DFT results

We ran r2SCAN meta-GGA on the (100) surface of MgLaCu2Al [I-4m2] (6.2 Å film) and found that its surface formation energy is 1.17 J m-2.

When SrIn2SnO6(11-20) [R-3] (5.5 Å thick film) is calculated with HSE06 hybrid DFT, the ionization energy is 7.08 eV.

We ran DFT-LDA on HfAlC2(110) [P4/mmm] (13.5 Å thick film) and found that its density of electronic states g(E) within roughly 0.2 eV on either side of the Fermi level is 0.605 states/eV per atom.

We ran DFT-LDA on substitutional Ga on the Al site in Ti6Al2N [P-3m1] (substituted fraction x = 1/6) and found that its density of electronic states g(E) within roughly 0.4 eV on either side of the Fermi level is 1.020 states/eV per atom.

When GaAlS2Se(010) [Cm] (7.5 Å thick film) is calculated with HISS, the calculated energy gap is 3.42 eV.

When Cs2InBr5 [P4/mmm] is calculated with B3LYP, the elastic tensor component C44 is 1.66 GPa, the ν (Hill average) is 0.315, the polycrystalline longitudinal sound velocity is 1.832 km s⁻¹, the polycrystalline transverse sound velocity is 0.952 km s⁻¹ and the θD from the mean sound velocity is 88.56 K.

We ran HISS on NiAs-type BaO [P6_3/mmc] and found that its calculated energy gap is 4.44 eV. Experimentally, BaO (rocksalt, Fm-3m) has a band gap of 4.0 eV.

When In3Sn [Pm-3m] is calculated with GGA-PBEsol, the volume per atom is 25.9 Å³ per atom.